Q: What does r²SCAN give for ZrNbGe (space group I4/mmm)?
A: The density ρ is 7.63 g/cc, the signed distance to the hull of all other phases (positive above) is -62 meV per atom, the E_coh is 6.11 eV per atom and the electronic density of states at the Fermi level N(E_F) is 0.45 per eV per atom.